Calculated properties

1. gaseous BH(OH)⁺, singlet, cation of: hydrido(hydroxo)boron: ωB97X-D3(BJ) B-H distance (center to ligand) 1.175 Å, B-O distance 1.217 Å, H-B-O angle 180 degrees
2. orthorhombic TiSi<sub>2</sub> [Fddd], Ti-rich by 0.2 at.%, a < b < c: PBEsol + dilute-defect thermodynamics (remark: the same calculation in r2SCAN missed its lab check on diffusion in compounds; a lower path may exist) effective activation energy at 300 °C of diffusion by the divacancy, formation plus migration (along b) 7.03 eV